Relaxed structures from a DFT study of SiCl3CH3 adsorbed on Si/Ti-terminated Ti5Si3(0001)

They can include metastable forms and reference structures, such as a clean host or a free molecule. Learned potentials proposed many of the starting structures, and made any amorphous part.

A slab (CCl3H3Si37Ti54, net moment 1.8 μB), relaxed in rev-vdW-DF2 with the first 48 atoms held:
98
Lattice="12.894 0 0 -6.447 11.1665 0 0 0 27.5" pbc="T T F"
Si 6.447 0.807 6
Si 2.525 1.458 6
Si 10.369 1.458 6
Ti 0 1.858 6
Ti 4.838 2.793 6
Ti 8.056 2.793 6
Si 0 4.529 6
Si 3.922 5.18 6
Si 8.972 5.18 6
Ti 6.447 5.58 6
Ti -1.609 6.515 6
Ti 1.609 6.515 6
Si 6.447 8.251 6
Si -2.525 8.902 6
Si 2.525 8.902 6
Ti 0 9.303 6
Ti -4.838 10.237 6
Ti 4.838 10.237 6
Ti 4.298 0 7.276
Ti 8.596 0 7.276
Ti -2.149 3.722 7.276
Ti 2.149 3.722 7.276
Ti -4.298 7.444 7.276
Ti 4.298 7.444 7.276
Ti 1.609 0.929 8.552
Ti 11.285 0.929 8.552
Ti 6.447 1.864 8.552
Si 3.922 2.264 8.552
Si 8.972 2.264 8.552
Si 0 2.915 8.552
Ti 4.838 4.651 8.552
Ti 8.056 4.651 8.552
Ti 0 5.586 8.552
Si -2.525 5.987 8.552
Si 2.525 5.987 8.552
Si 6.447 6.637 8.552
Ti -1.609 8.373 8.552
Ti 1.609 8.373 8.552
Ti 6.447 9.308 8.552
Si -3.922 9.709 8.552
Si 3.922 9.709 8.552
Si 0 10.36 8.552
Ti 4.298 0 9.829
Ti 8.596 0 9.829
Ti -2.149 3.722 9.829
Ti 2.149 3.722 9.829
Ti -4.298 7.444 9.829
Ti 4.298 7.444 9.829
Si 6.447 0.779 11.08
Si 2.553 1.474 11.116
Si 10.34 1.474 11.116
Ti 0 1.821 11.051
Ti 4.866 2.81 11.083
Ti 8.027 2.81 11.082
Si 0 4.483 11.109
Si 3.897 5.194 11.081
Si 8.996 5.194 11.08
Ti 6.447 5.547 11.083
Ti -1.583 6.53 11.087
Ti 1.583 6.53 11.086
Si 6.447 8.219 11.116
Si -2.565 8.925 11.109
Si 2.565 8.925 11.109
Ti 0 9.273 11.087
Ti -4.87 10.256 11.05
Ti 4.87 10.256 11.051
Ti 4.323 0.02 12.534
Ti 8.571 0.018 12.535
Ti 2.178 3.732 12.534
Ti 10.717 3.734 12.535
Ti 4.304 7.415 12.534
Ti 8.591 7.413 12.534
Ti 1.604 0.926 13.529
Ti 11.291 0.925 13.528
Ti 6.448 1.842 13.467
Ti 4.819 4.662 13.467
Ti 8.075 4.661 13.467
Ti 0.001 5.583 13.471
Ti -1.613 8.375 13.472
Ti 1.612 8.374 13.47
Ti 6.447 9.315 13.529
Si 0 2.912 13.577
Si -3.924 9.71 13.574
Si 3.925 9.71 13.577
Si 3.96 2.286 13.683
Si 8.936 2.285 13.681
Si -2.487 6.009 13.701
Si 2.488 6.008 13.698
Si 6.447 6.594 13.684
Si 0 10.316 13.701
Cl 1.692 0.976 16.228
Cl 11.204 0.977 16.229
Cl 6.447 9.213 16.228
Si 0.001 0 16.92
C 0.002 -0.001 18.768
H 0.012 1.033 19.143
H -5.555 10.641 19.143
H 5.549 10.658 19.143

A slab (CCl3H3Si37Ti54, net moment 1.1 μB), relaxed in rev-vdW-DF2 with the first 48 atoms held:
98
Lattice="12.894 0 0 -6.447 11.1665 0 0 0 27.5" pbc="T T F"
Si 6.447 0.807 6
Si 2.525 1.458 6
Si 10.369 1.458 6
Ti 0 1.858 6
Ti 4.838 2.793 6
Ti 8.056 2.793 6
Si 0 4.529 6
Si 3.922 5.18 6
Si 8.972 5.18 6
Ti 6.447 5.58 6
Ti -1.609 6.515 6
Ti 1.609 6.515 6
Si 6.447 8.251 6
Si -2.525 8.902 6
Si 2.525 8.902 6
Ti 0 9.303 6
Ti -4.838 10.237 6
Ti 4.838 10.237 6
Ti 4.298 0 7.276
Ti 8.596 0 7.276
Ti -2.149 3.722 7.276
Ti 2.149 3.722 7.276
Ti -4.298 7.444 7.276
Ti 4.298 7.444 7.276
Ti 1.609 0.929 8.552
Ti 11.285 0.929 8.552
Ti 6.447 1.864 8.552
Si 3.922 2.264 8.552
Si 8.972 2.264 8.552
Si 0 2.915 8.552
Ti 4.838 4.651 8.552
Ti 8.056 4.651 8.552
Ti 0 5.586 8.552
Si -2.525 5.987 8.552
Si 2.525 5.987 8.552
Si 6.447 6.637 8.552
Ti -1.609 8.373 8.552
Ti 1.609 8.373 8.552
Ti 6.447 9.308 8.552
Si -3.922 9.709 8.552
Si 3.922 9.709 8.552
Si 0 10.36 8.552
Ti 4.298 0 9.829
Ti 8.596 0 9.829
Ti -2.149 3.722 9.829
Ti 2.149 3.722 9.829
Ti -4.298 7.444 9.829
Ti 4.298 7.444 9.829
Ti 8.026 2.813 11.049
Si 6.447 0.774 11.129
Si 2.566 1.482 11.113
Si 10.33 1.48 11.108
Ti 0 1.828 11.088
Ti 4.872 2.813 11.05
Si -0.001 4.502 11.079
Si 3.893 5.197 11.13
Si 9.001 5.197 11.108
Ti 6.448 5.545 11.05
Ti -1.582 6.531 11.082
Ti 1.578 6.532 11.08
Si 6.447 8.207 11.107
Si -2.55 8.915 11.079
Si 2.548 8.915 11.08
Ti -0.001 9.268 11.081
Ti -4.864 10.253 11.086
Ti 4.863 10.252 11.087
Ti -2.124 3.741 12.533
Ti 2.116 3.74 12.533
Ti -4.27 7.456 12.533
Ti 4.269 7.462 12.534
Ti -2.148 11.13 12.532
Ti 2.148 11.132 12.534
Ti 1.613 0.931 13.476
Ti 11.277 0.931 13.473
Ti 8.031 4.637 13.496
Ti -0.003 5.564 13.467
Ti -1.63 8.381 13.467
Ti 1.633 8.386 13.47
Ti 6.446 9.302 13.471
Ti 6.441 1.875 13.563
Si 3.917 2.262 13.563
Si 8.967 2.264 13.569
Ti 4.845 4.641 13.563
Si 6.445 6.633 13.571
Si -0.003 2.869 13.704
Si -2.493 6.005 13.679
Si 2.487 6.008 13.671
Si -3.963 9.728 13.702
Si 3.962 9.732 13.704
Si 0 10.314 13.673
H 7.724 5.514 15.742
H 8.646 3.924 15.75
Cl 6.392 1.733 16.201
Cl 4.7 4.665 16.203
C 7.988 4.608 16.331
Si 6.449 3.719 16.845
H 8.563 4.946 17.207
Cl 6.283 3.622 18.891

A slab (CCl3H3Si37Ti54, net moment 1.8 μB), relaxed in rev-vdW-DF2 with the first 48 atoms held:
98
Lattice="12.894 0 0 -6.447 11.1665 0 0 0 27.5" pbc="T T F"
Si 6.447 0.807 6
Si 2.525 1.458 6
Si 10.369 1.458 6
Ti 0 1.858 6
Ti 4.838 2.793 6
Ti 8.056 2.793 6
Si 0 4.529 6
Si 3.922 5.18 6
Si 8.972 5.18 6
Ti 6.447 5.58 6
Ti -1.609 6.515 6
Ti 1.609 6.515 6
Si 6.447 8.251 6
Si -2.525 8.902 6
Si 2.525 8.902 6
Ti 0 9.303 6
Ti -4.838 10.237 6
Ti 4.838 10.237 6
Ti 4.298 0 7.276
Ti 8.596 0 7.276
Ti -2.149 3.722 7.276
Ti 2.149 3.722 7.276
Ti -4.298 7.444 7.276
Ti 4.298 7.444 7.276
Ti 1.609 0.929 8.552
Ti 11.285 0.929 8.552
Ti 6.447 1.864 8.552
Si 3.922 2.264 8.552
Si 8.972 2.264 8.552
Si 0 2.915 8.552
Ti 4.838 4.651 8.552
Ti 8.056 4.651 8.552
Ti 0 5.586 8.552
Si -2.525 5.987 8.552
Si 2.525 5.987 8.552
Si 6.447 6.637 8.552
Ti -1.609 8.373 8.552
Ti 1.609 8.373 8.552
Ti 6.447 9.308 8.552
Si -3.922 9.709 8.552
Si 3.922 9.709 8.552
Si 0 10.36 8.552
Ti 4.298 0 9.829
Ti 8.596 0 9.829
Ti -2.149 3.722 9.829
Ti 2.149 3.722 9.829
Ti -4.298 7.444 9.829
Ti 4.298 7.444 9.829
Si 6.447 0.77 11.086
Si 2.558 1.478 11.101
Si 10.34 1.475 11.096
Ti 0.001 1.829 11.086
Ti 4.866 2.806 11.065
Ti 8.032 2.804 11.068
Si -0.001 4.498 11.087
Si 3.891 5.196 11.133
Si 9.002 5.195 11.11
Ti 6.448 5.531 11.053
Ti -1.581 6.534 11.08
Ti 1.576 6.535 11.078
Si 6.447 8.202 11.113
Si -2.551 8.921 11.082
Si 2.548 8.922 11.083
Ti -0.001 9.272 11.079
Ti 4.866 10.25 11.088
Ti -4.866 10.252 11.086
Ti -2.139 3.73 12.539
Ti 2.131 3.733 12.54
Ti -4.269 7.457 12.528
Ti 4.264 7.465 12.528
Ti -2.147 11.156 12.537
Ti 2.149 11.161 12.539
Ti 6.444 1.888 13.436
Ti 1.616 0.935 13.473
Ti 11.272 0.939 13.472
Ti 8.06 4.67 13.515
Ti -0.002 5.561 13.469
Ti -1.62 8.39 13.464
Ti 1.624 8.394 13.468
Ti 6.447 9.304 13.478
Si 3.938 2.278 13.622
Si 8.944 2.284 13.646
Ti 4.821 4.677 13.589
Si 6.442 6.634 13.554
Si -0.003 2.874 13.691
Si -2.481 6.012 13.667
Si 2.477 6.017 13.663
Si -3.956 9.732 13.692
Si 3.957 9.738 13.695
Si 0.001 10.332 13.674
H 8.356 5.766 15.687
H 7.781 4.025 15.854
Cl 4.701 4.682 16.243
C 7.954 4.994 16.375
Cl 6.142 7.625 17.045
H 8.717 4.811 17.146
Si 6.374 5.594 17.137
Cl 6.252 5.025 19.103
